Simulation summary

- 180° domain wall on the (11-20) plane in wurtzite GaN, armchair polarity-inversion boundary at +4% biaxial strain across the c axis: PBEsol (remark: not checked against measurements) domain wall formation energy per unit area 286 mJ/m², barrier to domain-wall propagation by one step, whole wall moving together 229.5 mJ/m², polarization change across the domain wall 240.2 μC cm⁻²
- 180° domain wall on the (10-10) plane in wurtzite Al0.926Mg0.037Hf0.037N, inversion domain boundary of zigzag IDB* type, one randomly generated alloy arrangement with 216 sites: HSE06 on r2SCAN+rVV10 geometries (remark: not checked against measurements) domain wall formation energy per unit area 222 mJ/m², mean Eb for domain wall motion by one step, wall kept flat 476 mJ/m²
- 180° domain wall on the (10-10) plane in wurtzite Al0.926Sc0.037Y0.037N, inversion domain boundary of zigzag IDB* type, one randomly generated alloy arrangement with 216 sites: r2SCAN on r2SCAN+rVV10 geometries (remark: not checked against measurements) domain wall formation energy per unit area 209 mJ/m², mean Eb for domain wall motion by one step, wall kept flat 522 mJ/m²
- the 180° domain wall on (100) in polar orthorhombic (Pca21) HfO2, with the tetragonal pattern reversed and the polar layers in register, strained across the polar axis by 0% along a and -1.5% along b: PBEsol (remark: not checked against measurements) domain wall formation energy per unit area 228.6 mJ/m², coherent wall-motion barrier per step with O passing through the cation plane 38.6 mJ/m², polarization difference across the wall, with oxygen crossing the cation plane 134.6 μC cm⁻²